First-principles data

Formula & Symmetry & Method & ⟨q_Bader⟩(Cu) [e] & ⟨q_Bader⟩(C) [e] & ⟨q_Bader⟩(N) [e] & ⟨q_Bader⟩(H) [e] & ⟨q_Bader⟩(S) [e] & ⟨q_Bader⟩(Cl) [e] \\
\hline
CuC6N2H4SCl & Ima2 & r²SCAN+rVV10 & 0.77 & 0.15 & -1.35 & 0.08 & 1.35 & -0.69 \\